DFT results

| formula | space group | case | theory | remark | result |
|---|---|---|---|---|---|
| F/Si(100)-(2×1) (1 ML, one F per dimer atom) | - | C atom (in C5H2F6O2; bonded to O and 2 C) of reacted hexafluoroacetylacetone (enol) (inserted into a surface Si-Si bond), 0.85 nm⁻² coverage | HSE06 ΔSCF on r2SCAN+rVV10 geometries | its lab check passed, but had no case like this; other products may be lower | core-level C 1s binding energy (from the vacuum level of the adsorbate-free surface, calibrated to one measured line) 292.65 eV |
| (101) surface of α-cristobalite SiO2 with a single-silanol density of 4.9 nm⁻² | - | Sb atom (in C6H18BiClSbSi2; bonded to 2 Si and Bi) of the adsorbed product of the step O-BiCl2* + Sb(SiMe3)3 → O-BiCl(Sb(SiMe3)2)* + SiMe3Cl (earlier: BiCl3 binds at O-H and loses Cl as HCl), 0.61 nm⁻² coverage | HSE06 ΔSCF on r2SCAN+rVV10 geometries | not checked against measurements; the product may have lower forms; less sure, as electrons probably drifted into a level that the hole pulls down | core-level Sb 3d5/2 binding-energy shift (relative to Sb bonded to 3 Si in gaseous Sb(SiMe3)3) 0.22 eV |
| C | Fd-3m | Cr on C's site, charge +1, 1 unpaired electron | r2SCAN + T-matrix | not checked against measurements; leaves out scattering by the defect's spin or reorientation; rough, as its electronic state depends on the k-points; sensitive to a small gap between the defect's levels | lowest resonant phonon-scattering frequency (sharp or broad, from the scattering phase shifts) 5.8 THz |
| clean Cu(111) | - | reaction MoF6 → MoF5* + F* (dissociative adsorption), periodic surface cell, 0.88 nm² | r2SCAN+rVV10 | the path was followed in a higher electronic state | zero-point correction to the reaction energy (from the separated reactants to the product) -0.06 eV |
| reaction Ir(cod)(Cp)* → Ir(Cp)* + cod* on Ir(111) precovered with 7.4 O per nm² | - | 1.61 nm² cell, cod: 1,5-cyclooctadiene | RPBE//rev-vdW-DF2 | DFT didn't follow the whole path; the reactant is unbound in this method, so this means little | activation barrier from the adsorbed reactant 1.31 eV |
| baddeleyite-type HfO2 | - | Ba_Hf-Ta_Hf complex, spin state with total moment 1 μB for defect charge -2 and 2 μB for defect charge -3 | r²SCAN | the spin is unsure; the pair isn't bound at some charges; one charge would lose its carrier to a band; from an extrapolated curve; such barriers missed their lab check, and real ones can be far lower | Marcus capture barrier (electron capture at charge -2) 0.27 eV |
| Pt | No. 225 | Pt-site Hf impurity at the edge dislocation (b = 1/2⟨110⟩), b = 1/2⟨110⟩, line direction ⟨112⟩, slip plane (111), defect spacing of 9.6 Å along the line | PBEsol | - | distance from Hf to its nearest atom (at the core) 2.75 Å; Löwdin charge of Hf (at the core) 0.12 e; distance of its best site from the core's centre 3.3 Å; excess Voronoi volume of its best site in the clean core 4.5 % |
| acetylacetone (enol) adsorbed on GaN(0001), with three F for every four top Ga atoms | - | associative (non-dissociative) adsorption at 0.95 nm⁻² | r2SCAN+rVV10 | the slab has an unscreened polarization field; a bond of the surface opens | net Bader charge on the adsorbate 0.20 e; vacuum level shift on adsorption -1.22 eV |